{"formula": "Nb2S9", "sg": "C2", "xc": "HSEsol", "volume [Å³ per atom]": 27.8}
{"formula": "Ta5Os4Ir4Pt3", "sg": "P-42m", "xc": "PBE", "volume [Å³ per atom]": 15.5}
{"formula": "Lu2HgF8", "sg": "Ama2", "xc": "HSE06", "volume [Å³ per atom]": 16.4}
{"formula": "K2Mn3F12", "sg": "C222", "xc": "r2SCAN+U", "volume [Å³ per atom]": 14.7}
{"formula": "sodium ferrate(V)", "sg": "P21", "xc": "PBE", "volume [Å³ per atom]": 15.2}
{"formula": "Na4EuTe3", "sg": "I4/mcm", "xc": "PBE", "volume [Å³ per atom]": 31.9}
{"formula": "Y3Mg3FeSb2", "sg": "P-62m", "xc": "PBE", "volume [Å³ per atom]": 23.8}
{"formula": "Eu2Ga3Ge", "sg": "P6/mmm", "xc": "r²SCAN", "volume [Å³ per atom]": 23.4}